Within r²SCAN, a neutral vacancy on the Sc sublattice ($\mathrm{V_{Sc}}$) (next to 3 C) in Sc$_4$Ga$_2$CN (space group P$\bar{3}$m1, #164) (32-atom cell) is found to have a N(E) within ~0.4 eV of E$_F$ of 0.544 states/eV per atom.
Within r²SCAN, a Br-on-Se substitution ($\mathrm{Br_{Se}}$) (site 2 of 4) in Cd$_3$Zn$_5$Se$_4$Te$_4$ (space group R3m, #160) (8.33% Br) is found to have a cell length a of 4.313 angstrom, a c-axis length of 84.52 angstrom, a mean dopant-site bond length (CN = 4) of 2.835 angstrom and a ΔV$_{atom}$/V$_{atom}$ of 1.586 %.
Within r²SCAN, a neutral vacancy on the Nb sublattice ($\mathrm{V_{Nb}}$) (site 2 of 5) in Nb$_{14}$WFe (space group P4/mmm, #123) (32-atom cell) is found to have an average displacement of first-nearest-neighbor atoms away from the defect site of -0.101 angstrom and a largest displacement of a host atom of 0.107 angstrom.
Within LDA, SrAg4Ge2 (space group P2/m) is found to have a N(E) within ~0.4 eV of E$_F$ of 0.335 states/eV per atom.
Within optPBE-vdW, a nanosheet of zinc metastannate (space group R3m, #160) (3 layers) (remark: doubtful) is found to have an electron work function of 5.6 eV.
Within HSE, the (1 1 0) surface plane of Sc$_2$ZrPd (space group P4/mmm, #123) (7.0 Å film) is found to have an electron work function of 3.3 eV.
Within AM05, the (100) surface of Cd3SnSe4 (space group I-42m) (9.4 Å film) is found to have an ionization potential of 5.1 eV.
Within GGA-PBEsol, a neutral Mg-on-Zn antisite defect ($\mathrm{Mg_{Zn}}$) (site 1 of 2) in MgZn$_2$Te$_3$ (space group Cmc2$_1$, #36) (24-atom cell, from the pure elements) is found to have a formation enthalpy of -0.8 eV.
A neutral vacancy on the Hf sublattice ($\mathrm{V_{Hf}}$) in K$_2$HfTaO$_6$ (space group Fm$\bar{3}$m, #225) (40-atom cell) was studied in GGA-PBEsol, where its N(E) within ~0.4 eV of E$_F$ equals 0.772 states/eV per atom.
Within MACE-MPA-0 (machine-learned potential), Sn$_4$Cd$_4$S$_4$TeSe$_3$ (space group Fmm2, #42) is found to have a ΔE$_f$ of -0.4 eV per atom.
A Sb-on-Si substitution ($\mathrm{Sb_{Si}}$) in Ta$_2$Co$_3$Si (space group P6$_3$/mmc, #194) (1 in 6) was studied in r²SCAN, where its N(E) within ~0.4 eV of E$_F$ equals 0.920 states/eV per atom.
Within optB88-vdW, a Si-on-B substitution ($\mathrm{Si_{B}}$) (site 2 of 2) in LiZnBO$_3$ (space group P$\bar{1}$, #2) (1 in 8) (remark: doubtful: it includes the strain energy of another functional's geometry) is found to have a ΔE$_{sub}$ of 2.1 eV.
Cd3TeSe2 (space group C2) was studied in GGA-PBEsol, where its mass density equals 6.484 g/cm^3, its average nearest-neighbor distance equals 2.682 angstrom, its cell length a equals 21.16 angstrom, its b equals 4.351 angstrom, its c-axis length equals 7.394 angstrom and its β (conventional cell) equals 110.4 degrees.
Zn substituting for Mg in MgIn2GeN4 (space group I-42m) (1 in 4) was studied in GGA-PBEsol, where its ΔE$_{sub}$ equals 1.6 eV.
Within GGA-PBEsol, a neutral vacancy on the Al sublattice ($\mathrm{V_{Al}}$) in Ti$_2$AgAl$_3$ (space group R$\bar{3}$m, #166) (24-atom cell) is found to have a N(E) within ~0.4 eV of E$_F$ of 0.870 states/eV per atom and a spin polarization around the Fermi energy of -10.42 %.
The (1 0 0) surface plane of Mo$_2$As$_3$ (space group P2$_1$/m, #11) (12.0 Å film) was studied in TM, where its N(E) within ~0.2 eV of E$_F$ equals 0.388 states/eV per atom.